Calculated properties

aqueous cleavage of the Si-O bond of SiF2-O in the ring SiF2O(SiH2O)4 (a cluster model of SiO2) by water (helped by H3PO4), associative pathway, 3 additional explicit waters, etchant concentration 1 mol/L | LC-ωPBE-D3(BJ)/SMD//B3LYP-D4 (remark: this method missed its lab check; in ωB97M-V/SMD it lies below a neighboring minimum, so is no barrier from that side) | ΔG‡(TS2, H transfer) measured from the separated reactants at 25 °C 35.0 kJ/mol